Calculated properties

When foordite (SnNb$_{2}$O$_{6}$) (r²SCAN-relaxed geometry) is calculated with G0W0@r²SCAN, plus r²SCAN's shift by spin-orbit coupling, the calculated band gap is 3.07 eV. In experiments on it, the optical gap is 2.3 eV (powder, diffuse reflectance).